Computed values

Compound	Space group	System	Functional	Remark	Result	measured
MnAlSi(110) surface	I4mm	film thickness 4.2 Å	rVV10	-	net magnetization 0.7 μB per atom	-
Pd₄Zn₂GaSn	P4/mmm	neutral V_Pd center, supercell of 32 atoms	r²SCAN	-	density of states within about 0.4 eV of the Fermi energy 0.345 states/eV per atom	-
In₅Se₆	C2/m	Cd_In center (site 2 of 3), 1 out of 15	r²SCAN	-	substitution energy E_sub -0.2 eV	-
Cd₃Zn₂S₅	R3m	-	GGA-PBEsol	-	calculated largest energy gap near the Fermi level 1.162 eV; calculated E_LUMO − E_HOMO 1.162 eV	-
Ga₂B₄AsSb₅	Pmm2	-	GGA-PBEsol	-	enthalpy of formation 0.3 eV/atom	-
HfFeIrGa	F-43m	(110) surface, 8.7 Å film	MS0	doubtful: it includes the strain energy of another functional's geometry	surface energy γ 2.3 J/m²	-
VSiO3	C2/c	(001) surface, 7.4 Å film	HSE03	not the ground state	electron affinity (EA) 4.3 eV	-
Ta₄Al₂CN	P3̄m1	-	r²SCAN	-	density of states within about 0.2 eV of the Fermi energy 0.251 states/eV per atom	-
La₈Bi₂As₃PTe₂	C2/m	-	PET-OMAD-S (machine-learned potential)	-	enthalpy of formation -1.3 eV/atom	-
ZrTi2Pt9	P4/mmm	Cr substituting for Ti, 1 in 4	GGA-PBEsol	-	spin polarization around the Fermi energy 31.97 %; net μ_spin per cell 3.451 μB; largest local magnetic moment (spin contribution) 3.179 μB	-
AlB2-type hafnium diboride	P6/mmm	Na_Hf center, 1 out of 8	DFT-LDA	doubtful: it includes the strain energy of another functional's geometry	substitution energy E_sub 4.9 eV	-
Hf₂AgCu(110) surface	P4mm	film thickness 14.1 Å	GGA-PBEsol	-	surface energy γ 1.9 J/m²	-
Sc4Pd2AuIn	R-3m	Co substituting for Pd, 1 in 8	r²SCAN	doubtful	net μ_spin per cell 0.904 μB	-
CoFCl	-	neutral V_Co center in a sheet, supercell of 36 atoms	TASK	-	net μ_spin per cell 35 μB; largest local magnetic moment (spin contribution) 2.822 μB	-
lead(IV) sulfide (PbS₂)	Pa3̄	(110) slab, film thickness 9.7 Å	HSE	-	surface energy γ 0.2 J/m²	-
La₆In₂Al	P31m	neutral V_In center, supercell of 27 atoms	HSE	-	density of states within about 0.4 eV of the Fermi energy 0.918 states/eV per atom	-
Mg₃Zr₂(0001) surface	R3̄m	film thickness 12.9 Å	v2-sregTM	-	work function Φ 4.2 eV	-
HgZn₃S₃Se(112̄0) surface	R3m	film thickness 3.9 Å	GGA-PBEsol	-	surface energy γ 0.3 J/m²	-
Nb₃Te₂Se₄	P1	-	DFT-LDA	-	atomic volume 22 A^3/atom	-
C₆NH₆Br₃	P2₁/m	-	rev-vdW-DF2	-	enthalpy of formation -0.2 eV/atom	-
FeIr₄	C2/m	Cu_Fe center, 1 out of 6	GGA-PBEsol	-	substitution energy E_sub 0.6 eV	-
AlIn₂GaN₄	I4̄	-	r²SCAN	-	polycrystalline transverse sound velocity 3.708 km s⁻¹; elastic Debye temperature θ_D 523.1 K	-
HfNb₅C₄	P1̄	neutral V_C center (next to 2 Hf and 4 Nb), pure-element reservoirs, 30-atom supercell	rev-vdW-DF2	doubtful: it includes the strain energy of another functional's geometry	E_form 1.9 eV	-
MgNiN	P4/mmm	-	GGA-PBEsol	-	isotropic aggregate V_P 7.064 km s⁻¹; polycrystalline transverse sound velocity 3.930 km s⁻¹; elastic Debye temperature θ_D 579.0 K	-
Mn3Al10	P63/mmc	Si substituting for Al (13-fold site), 1 in 20	DFT-LDA	-	density of states within about 0.4 eV of the Fermi energy 0.529 states/eV per atom; spin polarization around the Fermi energy 1.70 %; net μ_spin per cell 7.306 μB; largest local magnetic moment (spin contribution) 1.512 μB	-
CuMn₂Sn₂	Pmma	Al_Sn center (6-fold site), 25% Al-doped	PBEsol+DMFT	-	largest long-lived d-shell local moment in the paramagnetic state 2.876 μB; maximum instantaneous local moment of a d shell 3.192 μB	-
BaY₂Ag₃(110) surface	P4/mmm	film thickness 5.2 Å	r²SCAN+rVV10	doubtful	density of states within about 0.2 eV of the Fermi energy 1.018 states/eV per atom	-
Ca₂Au₄Zn₃Sn	P4̄m2	neutral V_Zn center (8-fold site), supercell of 30 atoms	r²SCAN	-	density of states within about 0.4 eV of the Fermi energy 0.389 states/eV per atom	-
Zr2FeAl3	R-3m	Hf substituting for Zr, 1 in 8	HSE	doubtful: it includes the strain energy of another functional's geometry	substitution energy E_sub 0.1 eV	-
Ca2PtAu	Amm2	Zr substituting for Ca (next to 4 Au and 3 Pt), 1 in 12	r²SCAN+SOC	doubtful: it includes the strain energy of another functional's geometry	substitution energy E_sub 0.5 eV	-
Rh2Ga5	P-1	-	r²SCAN	-	unit cell dimension a 4.752 Å; unit cell dimension b 6.953 Å; c 7.358 Å	-
zinc metatitanate (ZnTiO₃)	Cmc2₁	(010) slab, film thickness 13.7 Å	r²SCAN+rVV10	-	calculated E_g 2.7 eV	bulk ZnTiO3 (R-3): band gap 3.1 eV